According to r2SCAN on HSE06 geometries, the (O<sub>i</sub>–W<sub>Hf</sub>) defect complex in monoclinic hafnium dioxide (P2<sub>1</sub>/c, No. 14) (charge -1, spin 1/2, about C1 symmetry, nucleus: Hf with 7 O at 2.03 to 2.32 Å, 3.4 Å from the atom with the most spin, mean of 2 alike) has a net unpaired spin inside the atomic Voronoi polyhedron of 0.002 electrons.